First-principles data

r²SCAN predicts that Ca9In4 (space group I4/m) has an average Bader charge of Ca of 1.23 e and an average Bader charge of In of -2.69 e.

r2SCAN+rVV10 gives GdTe2Tl (space group No. 166) an average Bader charge of Tl of 0.50 e, an average Bader charge of Gd of 1.74 e and an average Bader charge of Te of -1.12 e.

r²SCAN gives Al3GeSc4 (space group No. 25) an average Bader charge of Sc of 1.44 e, an average Bader charge of Al of -1.13 e and an average Bader charge of Ge of -2.35 e.

r²SCAN gives IrSn2 (space group No. 64) an average Bader charge of Ir of -1.25 e and an average Bader charge of Sn of 0.63 e.

r2SCAN+rVV10 predicts that SeTe3 (space group No. 12) has an average Bader charge of Te of 0.11 e and an average Bader charge of Se of -0.33 e.

r²SCAN gives GaLa2Zn2 (space group No. 12) an average Bader charge of La of 1.23 e, an average Bader charge of Zn of -0.79 e and an average Bader charge of Ga of -0.90 e.

r²SCAN predicts that AsSb3Zr5 (space group No. 193) has an average Bader charge of Zr of 1.22 e, an average Bader charge of Sb of -1.56 e and an average Bader charge of As of -1.40 e.

r²SCAN gives O20PaTh9 (space group No. 2) an average Bader charge of Th of 2.77 e, an average Bader charge of Pa of 2.72 e and an average Bader charge of O of -1.38 e.

r²SCAN gives Au3Cu3Pd2 (space group No. 71) an average Bader charge of Pd of -0.08 e, an average Bader charge of Cu of 0.36 e and an average Bader charge of Au of -0.30 e.

r²SCAN predicts that ordered Ni3Sn0.2Ge0.8 (space group No. 123) has an average Bader charge of Ni of -0.10 e, an average Bader charge of Sn of 0.60 e and an average Bader charge of Ge of 0.22 e.

r²SCAN predicts that Al9LaRh2 (space group No. 141) has an average Bader charge of La of 1.34 e, an average Bader charge of Rh of -4.15 e and an average Bader charge of Al of 0.77 e.

r2SCAN+rVV10 gives C5H6N2OS (space group No. 14) an average Bader charge of C of 0.52 e, an average Bader charge of H of 0.22 e, an average Bader charge of O of -1.25 e, an average Bader charge of N of -1.34 e and an average Bader charge of S of 0.01 e.

r²SCAN predicts that CsO6OsPa (space group No. 74) has an average Bader charge of Cs of 0.91 e, an average Bader charge of Pa of 2.99 e, an average Bader charge of Os of 2.65 e and an average Bader charge of O of -1.09 e.

r²SCAN gives BaO3Ti (space group No. 164) an average Bader charge of Ba of 1.60 e, an average Bader charge of Ti of 2.30 e and an average Bader charge of O of -1.30 e.

r²SCAN gives Ag2F6Sn (space group No. 136) an average Bader charge of Ag of 0.83 e, an average Bader charge of Sn of 2.82 e and an average Bader charge of F of -0.75 e.

r2SCAN+rVV10 predicts that AsS3Si (space group No. 12) has an average Bader charge of Si of 2.64 e, an average Bader charge of As of 0.67 e and an average Bader charge of S of -1.10 e.

r²SCAN gives AuNi2Sc3 (space group No. 123) an average Bader charge of Sc of 1.53 e, an average Bader charge of Ni of -1.54 e and an average Bader charge of Au of -1.52 e.

r²SCAN predicts that La2SnZn2 (space group No. 65) has an average Bader charge of La of 1.26 e, an average Bader charge of Zn of -0.63 e and an average Bader charge of Sn of -1.24 e.

r2SCAN+rVV10 gives BaMnSrTe3 (space group No. 62) an average Bader charge of Ba of 1.41 e, an average Bader charge of Sr of 1.51 e, an average Bader charge of Mn of 0.90 e and an average Bader charge of Te of -1.27 e.

r2SCAN+rVV10 gives C13H14N3O4P (space group No. 5) an average Bader charge of C of 0.17 e, an average Bader charge of H of 0.28 e, an average Bader charge of P of 3.87 e, an average Bader charge of O of -1.51 e and an average Bader charge of N of -1.32 e.

r²SCAN gives Ir2MgPtY3Zn2 (space group No. 38) an average Bader charge of Y of 1.69 e, an average Bader charge of Mg of 1.49 e, an average Bader charge of Ir of -2.26 e, an average Bader charge of Pt of -2.06 e and an average Bader charge of Zn of 0.01 e.

r²SCAN predicts that CeP2Ru2 (space group No. 139) has an average Bader charge of Ce of 1.54 e, an average Bader charge of Ru of -0.24 e and an average Bader charge of P of -0.53 e.

r2SCAN+U predicts that Ca3Co2O6 (space group No. 15) has an average Bader charge of Ca of 1.58 e, an average Bader charge of Co of 1.51 e and an average Bader charge of O of -1.29 e.

r²SCAN gives MnNbSe4V (space group No. 8) an average Bader charge of Mn of 1.15 e, an average Bader charge of Nb of 1.54 e, an average Bader charge of V of 1.28 e and an average Bader charge of Se of -0.99 e.